DFT results

formula; case; method; N–H distance of the newly created bond at the product geometry [Å]
β-Si3N4(0001) (F: 6.0 nm⁻², NH: 6.0 nm⁻²); "etch step (*N)SiF3 + HF(g) + NH3(g) → *NH + NH3(g) + SiF4(g) (HF breaking the last Si-N back bond, with NH3 as the proton's relay; once the site has reacted with 2 HF), computational cell spanning 1.50 nm² in the surface plane"; r2SCAN+rVV10; 1.01